At the DFT-HSE06 level, Fe_{Si} in c-Si (charge -1, spin 5/2, about Td symmetry, nucleus: Si with 4 Si at 2.35 to 2.36 Å, 5.94 Å from the atom with the most spin, mean of 12 alike) (remark: the isotropic part lacks core polarization) shows an isotropic hyperfine constant a(²⁹Si) of -3.13 MHz and a ²⁹Si anisotropic HFCC A_aniso (A∥ = A_iso + 2A_aniso) of -0.49 MHz.

At the DD-PBE0 on HSE06 geometries level, a vacancy of C next to a vacancy of Si in 4H-SiC (P63mc) (4H polytype, charge -1, spin 1/2, on the quasi-cubic site of C and the quasi-cubic site of Si, about Cs symmetry, nucleus: Si with 4 C at 1.81 to 1.91 Å, 3.67 Å from the atom with the most spin, mean of 2 alike) (remark: the isotropic part lacks core polarization) shows an isotropic hyperfine constant a(²⁹Si) of 5.66 MHz and a ²⁹Si anisotropic HFCC A_aniso (A∥ = A_iso + 2A_aniso) of -0.18 MHz.

According to PBEsol on HSE06 geometries, Au_{Si} in quartz (SiO₂) (#154) (charge -2, spin 1/2, about C1 symmetry, nucleus: Si with 4 O at 1.56 to 1.65 Å, 3.35 Å from the atom with the most spin) (remark: the isotropic part lacks core polarization) has an isotropic hyperfine constant a(²⁹Si) of -8.50 MHz and a ²⁹Si anisotropic HFCC A_aniso (A∥ = A_iso + 2A_aniso) of -2.14 MHz.

At the r²SCAN on HSE06 geometries level, Fe_{Si} in β-Si₃N₄ (#176) (charge -1, spin 5/2, about Cs symmetry, nucleus: Si with 4 N at 1.69 to 1.75 Å, 3.11 Å from the atom with the most spin, mean of 2 alike) (remark: the isotropic part lacks core polarization) shows an isotropic hyperfine constant a(²⁹Si) of -2.43 MHz and a ²⁹Si anisotropic HFCC A_aniso (A∥ = A_iso + 2A_aniso) of -0.51 MHz.